Compound & Symmetry & Functional & Remark & Result \\
\hline
monoclinic Cd2PbRb2S4 & C2/m & PBEsol & - & direction-averaged hole mass mh (harmonic mean) 1.169 m_e; modulus of rigidity (Hill average) 14.89 GPa; VRH-averaged elastic modulus E 38.00 GPa; polycrystalline Poisson's ratio ν (Hill average) 0.276; longitudinal sound velocity vl (polycrystalline) 3.137 km s⁻¹ \\
tetragonal PbCs2Cl2At2 & I4/mmm & LDA+SOC & doubtful & direction-averaged hole mass mh (harmonic mean) 1.068 m_e \\
tetragonal ZrSi2C3 & I-4m2 & PBEsol & doubtful: the gap is so narrow that the bands may be inverted & direction-averaged hole mass mh (harmonic mean) 0.910 m_e \\
K3Ag3AsP & R3m & TASK & - & direction-averaged hole mass mh (harmonic mean) 0.656 m_e \\
Sn5S2Se2Te & R3m & TM & doubtful: the gap is so narrow that the bands may be inverted & direction-averaged hole mass mh (harmonic mean) 0.145 m_e \\
CsAcF4 & P4/mmm & r²SCAN & doubtful & direction-averaged hole mass mh (harmonic mean) 3.194 m_e \\
rhombohedral CsBa2NaCl6 & R3 & LDA & doubtful & direction-averaged hole mass mh (harmonic mean) 4.587 m_e \\
La3O4Cl & P4/mmm & r²SCAN & doubtful & direction-averaged hole mass mh (harmonic mean) 1.821 m_e \\
tetragonal YLaO2Te & I4mm & PBEsol & - & direction-averaged hole mass mh (harmonic mean) 0.457 m_e; modulus of rigidity (Hill average) 35.98 GPa; VRH-averaged elastic modulus E 93.77 GPa; elastic stiffness coefficient c11 172.3 GPa; elastic stiffness coefficient c12 43.56 GPa \\
orthorhombic AlInBAs3 & Pmn2_1 & optPBE-vdW & - & direction-averaged hole mass mh (harmonic mean) 0.082 m_e \\
orthorhombic PbNa2I4 & Cmmm & mBJ & doubtful & direction-averaged hole mass mh (harmonic mean) 1.287 m_e \\
monoclinic ZnCd2MgSe4 & Cm & r²SCAN & - & direction-averaged hole mass mh (harmonic mean) 0.383 m_e; highest zone-center phonon frequency of the computed cell 290.2 cm^-1; E_mix (ref. Cd3ZnSe4 and Mg3ZnSe4, both Cm) 4.263 meV/atom \\
monoclinic PbAuAgO2 & C2/c & LAK & - & direction-averaged hole mass mh (harmonic mean) 0.606 m_e \\
monoclinic AlInS2 & C2/c & PBEsol & - & direction-averaged hole mass mh (harmonic mean) 0.502 m_e; modulus of rigidity (Hill average) 11.67 GPa; VRH-averaged elastic modulus E 30.09 GPa; polycrystalline Poisson's ratio ν (Hill average) 0.289; longitudinal sound velocity vl (polycrystalline) 3.271 km s⁻¹ \\
KFeO6Cl & P312 & TM & doubtful & direction-averaged hole mass mh (harmonic mean) 1.837 m_e \\
LiAg3TiSe4 & P-43m & LDA+U & - & direction-averaged hole mass mh (harmonic mean) 0.513 m_e; modulus of rigidity (Hill average) 13.59 GPa; VRH-averaged elastic modulus E 36.50 GPa; elastic stiffness coefficient c11 63.92 GPa; elastic stiffness coefficient c12 26.13 GPa \\
monoclinic Pb4MgTe2S2Se & C2/m & r²SCAN+rVV10 & - & direction-averaged hole mass mh (harmonic mean) 0.182 m_e \\
orthorhombic AgLuBaSe3 & Cmcm & PBEsol & - & direction-averaged hole mass mh (harmonic mean) 0.360 m_e; modulus of rigidity (Hill average) 27.13 GPa; VRH-averaged elastic modulus E 69.14 GPa; polycrystalline Poisson's ratio ν (Hill average) 0.274; longitudinal sound velocity vl (polycrystalline) 3.485 km s⁻¹ \\
rhombohedral RbBrCl2 & R-3m & r²SCAN & - & direction-averaged hole mass mh (harmonic mean) 1.984 m_e; modulus of rigidity (Hill average) 6.45 GPa; VRH-averaged elastic modulus E 16.78 GPa; elastic stiffness coefficient c11 23.25 GPa; elastic stiffness coefficient c12 11.26 GPa \\
monoclinic ZnHgS2 & Cm & PBEsol+U & - & direction-averaged hole mass mh (harmonic mean) 0.219 m_e \\
hexagonal ZrSiC2 & P6_3mc & r²SCAN+rVV10 & - & direction-averaged hole mass mh (harmonic mean) 0.287 m_e \\
VIrGe & F-43m & mTASK & - & direction-averaged hole mass mh (harmonic mean) 0.686 m_e \\
CaPbCl4 & P4/mmm & r²SCAN-L & - & direction-averaged hole mass mh (harmonic mean) 1.264 m_e \\
rhombohedral Zn2HgMgS4 & R3m & r²SCAN-L & - & direction-averaged hole mass mh (harmonic mean) 0.543 m_e \\
Li4PbSb2 & R-3m & PBEsol & - & direction-averaged hole mass mh (harmonic mean) 0.379 m_e; modulus of rigidity (Hill average) 22.08 GPa; VRH-averaged elastic modulus E 54.52 GPa; elastic stiffness coefficient c11 70.55 GPa; elastic stiffness coefficient c12 11.28 GPa \\
rhombohedral Ge3Si4C7 & R3m & r²SCAN & - & direction-averaged hole mass mh (harmonic mean) 0.554 m_e \\
monoclinic Zn3MgS2Te2 & Pm & r²SCAN & - & direction-averaged hole mass mh (harmonic mean) 0.378 m_e \\
rhombohedral Zn3Mg2Se4Te & R3m & LDA & - & direction-averaged hole mass mh (harmonic mean) 0.387 m_e \\
monoclinic ScLu3N2O3 & Cm & r²SCAN+D3(BJ)-ATM & - & direction-averaged hole mass mh (harmonic mean) 2.698 m_e \\
monoclinic Sb2PS2 & C2/m & HSE06+D3(BJ) & - & direction-averaged hole mass mh (harmonic mean) 0.341 m_e \\
monoclinic HfAg2Sr2Se5 & C2/m & r²SCAN & - & direction-averaged hole mass mh (harmonic mean) 0.399 m_e; modulus of rigidity (Hill average) 26.80 GPa; VRH-averaged elastic modulus E 69.74 GPa; polycrystalline Poisson's ratio ν (Hill average) 0.301; longitudinal sound velocity vl (polycrystalline) 3.853 km s⁻¹ \\
monoclinic Cu2B2STeSe2 & C2 & PBEsol & - & direction-averaged hole mass mh (harmonic mean) 0.257 m_e; modulus of rigidity (Hill average) 52.62 GPa; VRH-averaged elastic modulus E 134.3 GPa; highest zone-center phonon frequency of the computed cell 610.4 cm^-1; E_mix (ref. Cu2B2SSe3 and Cu2B2STe3, both C2) 13.69 meV/atom; polycrystalline Poisson's ratio ν (Hill average) 0.276 \\